Simulation summary

We ran rev-vdW-DF2//r2SCAN+rVV10 on the reaction O-H* + O-WF5* → (O)2WF4* + HF (later ligand exchange; following O-H* + WF6 → O-WF5* + HF; the grafted W is bonded to one O of the surface) on hydroxylated α-Al2O3(0001), with 15.3 bridging OH per nm² (1.37 nm² cell) (remark: not checked against measurements) and found that its energy change of reaction, final state = separated products is 0.39 eV, its reaction energy to the adsorbed products, before desorption is -0.33 eV and its desorption energy of the volatile product is 0.72 eV. When the reaction CH2* → CH* + H* on Ir(111) precovered with 7.8 CH per nm² (1.03 nm² cell) is calculated with rev-vdW-DF2 (remark: not checked against measurements), the ΔE_rxn (species adsorbed separately) is -0.25 eV. We ran rev-vdW-DF2 on the reaction Ru(CH2CHCHCH)(PhEt)* → Ru(PhEt)* + CH2CHCHCH* on Ru(0001) (PhEt: ethylbenzene) (remark: this method puts whole depositions too far uphill) and found that its ΔE_rxn (species adsorbed separately) is -0.27 eV. We ran optB88-vdW//rev-vdW-DF2 on the reaction MoF6* + H* → MoF5* + HF* on Si-terminated Mo5Si3(110) (remark: this method puts whole depositions too far uphill) and found that its ΔE_rxn (species adsorbed separately) is 0.18 eV. When the reaction Ta(CH3NCH2)(N(CH3)2)* → Ta(N(CH3)2)* + CH3NCH2* on Al-terminated Al3Ta(110) is calculated with RPBE//rev-vdW-DF2 (remark: this method puts whole depositions too far uphill), the ΔE_rxn (species adsorbed separately) is 1.00 eV. When bromine loss from adsorbed MoBr4 (MoBr4* → MoBr3* + Br*) on the Mo/Si-terminated (110) slab of tetragonal MoSi2 is calculated with r2SCAN+rVV10//rev-vdW-DF2 (remark: this method puts whole depositions too far uphill), the ΔE_rxn (species adsorbed separately) is 0.55 eV. When the dissociation step CH3C(ad) → CH3(ad) + C(ad) on β-Mo2N(001) with mixed Mo/N termination is calculated with RPBE//rev-vdW-DF2 (remark: not checked against measurements), the ΔE_rxn (species adsorbed separately) is -0.09 eV. When the reaction AlH2* + CuI* → AlH2I* + Cu* on the Al-terminated θ-CuAl2(001) surface is calculated with optB88-vdW//rev-vdW-DF2 (remark: this method puts whole depositions too far uphill; the surface itself rearranges), the ΔE_rxn (species adsorbed separately) is 0.24 eV.